Simulation summary

Formula	Symmetry	Method	Density of electronic states at εF [per eV per atom]
YNi2Al2	P4/nmm	DFT-r2SCAN	0.74
Y2MoC2	P42/mnm	DFT-r2SCAN	0.39
GaIr4Sc3	R-3m	DFT-r2SCAN	0.020
CrPt9V2	P4/mmm	DFT-r2SCAN	0.89
AuBaGa2Ni	P4/nmm	DFT-r2SCAN	0.52
CrK2NpSe4	P2/m	r2SCAN+rVV10	0.24
NbRu6Y5	Immm	DFT-r2SCAN	0.51
Au4Cu2Pd3	C2/m	DFT-r2SCAN	0.28
C6Hf5Sc	C2/m	DFT-r2SCAN	0.23
CuSmSn	P63mc	DFT-r2SCAN	0.13
AlPdSr	Pnma	DFT-r2SCAN	0.46
GePt2Si	P21/m	DFT-r2SCAN	0.23
Ca12Ag6Ga	Im-3	DFT-r2SCAN	0.78
AlCu4Y2Zn3	P-4m2	DFT-r2SCAN	0.52
Sc	R-3m	DFT-r2SCAN	0.78
Al2BCaRu2	P4/mmm	DFT-r2SCAN	0.36
LaPt3B	P4mm	DFT-r2SCAN	0.11
La6O12Pa	R-3	DFT-r2SCAN	0.53
Ca4Ga2Sn5	P2/m	DFT-r2SCAN	0.27
La2Rh3Sn	R-3m	DFT-r2SCAN	0.50
Pd6BAs2	P21/c	DFT-r2SCAN	0.38
CrMo4W	P4/mmm	DFT-r2SCAN	0.48
B2CaLaPt8	P6/mmm	DFT-r2SCAN	0.30
Co5V3	Cmmm	DFT-r2SCAN	0.86